DFT results

Experiment gives TiO2 (I41/amd) a formation enthalpy of -224.6 kcal/mol, or -3.247 eV/atom (anatase, 298 K). When anatase titania is calculated with revTPSS (remark: doubtful: it includes the strain energy of another functional's geometry), the formation energy per atom is -2.99 eV atom⁻¹. When triclinic NbVB2 (P-1, No. 2) is calculated with MS-PBEl (remark: doubtful: it includes the strain energy of another functional's geometry), the formation energy per atom is -0.77 eV atom⁻¹. We ran r2SCAN on tetragonal ordered BaZn3.5Cd0.5 (P-4m2, No. 115) and found that its formation energy per atom is -0.20 eV atom⁻¹. When hexagonal Ca3Ag3AsP2 (P-6, No. 174) is calculated with LDA, the formation energy per atom is -0.86 eV atom⁻¹. We ran PET-MAD-S 1.6 (machine-learned potential) on monoclinic ordered Ta0.5Nb0.5N (Pc, No. 7) and found that its formation energy per atom is -1.33 eV atom⁻¹. We ran SevenNet-l3i5+D3(BJ) (machine-learned potential) on monoclinic Rb2LaInO4 (P2/m, No. 10) and found that its formation energy per atom is -2.12 eV atom⁻¹. We ran PBEsol on orthorhombic Fe3CuPtNi7 (Pmmm, No. 47) and found that its formation energy per atom is -0.07 eV atom⁻¹. We ran PET-OMat-S (machine-learned potential) on trigonal MgMn3SSe3 (P3m1, No. 156) and found that its formation energy per atom is -0.63 eV atom⁻¹. We ran PBEsol on NaMnPO5 (P-1) and found that its formation energy per atom is -2.10 eV atom⁻¹. When trigonal neptunium trihydride (P-3m1, No. 164) is calculated with GAM (remark: doubtful: it includes the strain energy of another functional's geometry), the formation energy per atom is -0.38 eV atom⁻¹. We ran HSE06 on Nb2Ni (Fmmm) and found that its formation energy per atom is -0.08 eV atom⁻¹. When LaPdP (P63/mmc) is calculated with PET-OMAD-S (machine-learned potential), the formation energy per atom is -1.38 eV atom⁻¹. When MnNi2P (P4/mmm) is calculated with r2SCAN, the formation energy per atom is -0.34 eV atom⁻¹. When Sc2PdCu2 (I4/mmm) is calculated with SOGGA (remark: doubtful: it includes the strain energy of another functional's geometry), the formation energy per atom is -0.47 eV atom⁻¹. When Sr4ZnSi3 (Pmm2) is calculated with r2SCAN, the formation energy per atom is -0.45 eV atom⁻¹. When Al2Ga2PAs3 (F-43m) is calculated with revTPSS (remark: doubtful: it includes the strain energy of another functional's geometry), the formation energy per atom is -0.40 eV atom⁻¹. When triclinic C16H4Cl4N4 (P-1, No. 2) is calculated with r2SCAN (remark: doubtful: it includes the strain energy of another functional's geometry), the formation energy per atom is 0.07 eV atom⁻¹. When tetragonal PdNiSi (P4/nmm, No. 129) is calculated with r2SCAN+rVV10, the formation energy per atom is -0.66 eV atom⁻¹. When hexagonal TiZnAl (P63/mmc, No. 194) is calculated with MACE-MPA-0 (machine-learned potential), the formation energy per atom is -0.31 eV atom⁻¹. When trigonal ordered RbZnP0.5As0.5 (P3m1, No. 156) is calculated with PET-MAD-S 1.6 (machine-learned potential), the formation energy per atom is -0.46 eV atom⁻¹. We ran TPSS on tetragonal Ni2CuSb (P4/mmm, No. 123) (remark: doubtful: it includes the strain energy of another functional's geometry) and found that its formation energy per atom is -0.09 eV atom⁻¹. When monoclinic Ti2NbSiGe5 (C2, No. 5) is calculated with r2SCAN, the formation energy per atom is -0.40 eV atom⁻¹. When tetragonal Cr4MgGa (P4/nmm, No. 129) is calculated with r2SCAN (remark: not the ground state; doubtful), the formation energy per atom is 0.20 eV atom⁻¹. We ran HSE06 on tetragonal BeZnTe2 (I-42d, No. 122) and found that its formation energy per atom is -0.54 eV atom⁻¹.